r2SCAN predicts that Pt interstitial in hydrogenated amorphous silicon nitride (a-SiN:H, 20 at.% H) (charge 0, mean over cells' lowest sites) (remark: not checked against measurements; the glass is a bond-switching model; the glass settled further in some cells) has a heat of solution relative to bulk Pt of 0.20 eV and a solution energy relative to an isolated Pt atom of -5.47 eV.